r2SCAN+rVV10//rev-vdW-DF2 predicts that HI* on Al/Rh-terminated RhAl(110) precovered with 4.9 I*/nm² (surface cell area 1.01 nm²) (remark: the same calculation in rev-vdW-DF2 missed its lab check on clean surfaces; an adsorbed state may be short-lived) has an adsorption energy E_ads (negative = bound) of -0.35 eV. RPBE-D3//r2SCAN+rVV10 gives MeOH adsorbed on GaAs(100)-(2×2), ending in As-S pairs (coverage 0.78 per nm², intact) (remark: not checked against measurements) an adsorption energy (negative if bound) of -0.46 eV. RPBE//rev-vdW-DF2 predicts that Co(acac)3 adsorbed on Si-terminated CoSi2(111) precovered with 4.0 I per nm² (1.49 nm² cell, acac: acetylacetonate) (remark: the same calculation in rev-vdW-DF2 missed its lab check on clean surfaces) has an adsorption energy E_ads (negative = bound) of 0.48 eV. RPBE//rev-vdW-DF2 predicts that Ni(Me-amd)2 adsorbed on Ni/Si-terminated NiSi(111) precovered with 3.9 CH3 per nm² (1.54 nm² cell, Me-amd: N,N'-dimethylacetamidinate) (remark: the same calculation in rev-vdW-DF2 missed its lab check on clean surfaces; the layer rearranges into a higher form than its reference, and a lower one may exist) has an adsorption energy E_ads (negative = bound) of -0.08 eV and a ΔE_ads relative to the clean surface (positive = weaker adsorption) of 2.28 eV. rev-vdW-DF2 gives Al(CH3CH(CH2)CH3)F2(ads) on NiAl(100) with outermost Al layer (remark: this method missed its lab check) an adsorption energy E_ads (negative = bound) of -2.64 eV and a formation energy referenced to solid Al and gas-phase CH4, HF and H2 of -2.76 eV. HSE06-D3//r2SCAN+rVV10 predicts that Pt(MeCp)Me3 adsorbed on bare rutile TiO2(110) (not dissociated, surface concentration 0.87E14 cm-2) (remark: not checked against measurements; depends on the slab's thickness) has an adsorption energy (negative if bound) of -1.43 eV. RPBE//rev-vdW-DF2 predicts that SiH3CH3 adsorbed on Si-terminated IrSi(011) (axes b < a < c) precovered with 2.5 CH2CHCH2 per nm² (surface cell area 1.57 nm²) (remark: the same calculation in rev-vdW-DF2 missed its lab check on clean surfaces) has an adsorption energy E_ads (negative = bound) of 0.18 eV. rev-vdW-DF2 gives Cl* on Si-terminated NbSi2(10-12) pre-covered with 5.2 Cl nm⁻² (surface cell area 1.53 nm²) (remark: this method missed its lab check on clean surfaces) an adsorption energy E_ads (negative = bound) of -3.47 eV and a ΔE_ads relative to the clean surface (positive = weaker adsorption) of 0.26 eV. r2SCAN+rVV10//rev-vdW-DF2 predicts that SiCl3CH3/Ti5Si3(0001) with mixed Si/Ti termination (remark: the same calculation in rev-vdW-DF2 missed its lab check; run without spin, with rev-vdW-DF2's change with spin added; the program warned about an electronic state) has an adsorption energy E_ads (negative = bound) of -1.11 eV and an E_form using CH4, SiH4, HCl and H2 gases as references of -3.60 eV. HSE06-D3//r2SCAN+rVV10 gives HNMe2 adsorbed on AlN(0001), with three F for every four top Al atoms (not dissociated, surface concentration 1.00E14 cm-2) (remark: not checked against measurements; the slab has an unscreened polarization field; a bond of the surface opens) an adsorption energy (negative if bound) of -2.69 eV. RPBE//rev-vdW-DF2 predicts that IrCl(CO)3 adsorbed on Al/Ir-terminated IrAl(110) precovered with 5.9 Cl per nm² (1.02 nm² cell) (remark: the same calculation in rev-vdW-DF2 missed its lab check on clean surfaces; the layer rearranges into a higher form than its reference, and a lower one may exist; an adsorbed state may be short-lived) has an adsorption energy E_ads (negative = bound) of 0.13 eV. rev-vdW-DF2//r2SCAN+rVV10 predicts that Sn(NMe2)4 adsorbed on GaN(0001), with NH2 on three in four of the top Ga atoms and NH3 on the rest (coverage 0.95 per nm², intact) (remark: not checked against measurements; the slab has an unscreened polarization field) has an adsorption energy (negative if bound) of -0.60 eV.